At the r²SCAN+U level, Ag₄Ni₃Sb₂O₁₀ (space group #12) (temperature: 600 K) shows a lattice thermal conductivity of 6.1 W/(m K), an isotopically pure lattice thermal conductivity of 6.2 W/(m K), a lattice thermal conductivity in 100 nm grains of 4.2 W/(m K), a lattice thermal diffusivity of 2.1 mm²/s, an isochoric heat capacity of 2.90 MJ/(m³ K) and a heat capacity weighted anharmonic linewidth percent of frequency of 3.7.

According to r²SCAN+rVV10, ZnIn₂TeSe₃ (space group #1) (temperature: 300 K) has a lattice thermal conductivity of 4.7 W/(m K), an isotopically pure lattice thermal conductivity of 4.7 W/(m K), a lattice thermal conductivity in 100 nm grains of 2.6 W/(m K), a lattice thermal diffusivity of 3.3 mm²/s, an isochoric heat capacity of 1.40 MJ/(m³ K) and a heat capacity weighted anharmonic linewidth percent of frequency of 0.98.

According to r²SCAN, Li₂B₂S₅ (space group #63) (temperature: 300 K) has a lattice thermal conductivity (a) of 2.5 W/(m K), a lattice thermal conductivity (b) of 1.8 W/(m K) and a lattice thermal conductivity (c) of 2.5 W/(m K).

At the r²SCAN level, Ba₃ZnRu₂O₉ (space group #164) (temperature: 600 K) shows a lattice thermal conductivity of 2.3 W/(m K), an isotopically pure lattice thermal conductivity of 2.3 W/(m K), a lattice thermal conductivity in 100 nm grains of 2.0 W/(m K), a lattice thermal diffusivity of 0.77 mm²/s, an isochoric heat capacity of 3.00 MJ/(m³ K) and a heat capacity weighted anharmonic linewidth percent of frequency of 4.8.

At the r²SCAN level, Sr₇Zr(BO₃)₆ (space group #148) (temperature: 300 K) shows a lattice thermal conductivity (a) of 0.99 W/(m K), a lattice thermal conductivity (b) of 0.99 W/(m K) and a lattice thermal conductivity (c) of 1.3 W/(m K).

At the r²SCAN level, La2Fe2S5 (space group Cmc21) (at 300 K) shows a lattice thermal conductivity (a) of 0.93 W/(m K), a lattice thermal conductivity (b) of 0.82 W/(m K) and a lattice thermal conductivity (c) of 0.72 W/(m K).

According to r²SCAN, Sr₃GaN₃ (space group #176) (temperature: 300 K) has a lattice thermal conductivity (a) of 4.5 W/(m K), a lattice thermal conductivity (b) of 4.5 W/(m K) and a lattice thermal conductivity (c) of 6.8 W/(m K).

According to r²SCAN+rVV10, aluminum thiophosphate (space group #112) (temperature: 300 K) has a lattice thermal conductivity (a) of 6.5 W/(m K), a lattice thermal conductivity (b) of 6.5 W/(m K) and a lattice thermal conductivity (c) of 0.74 W/(m K).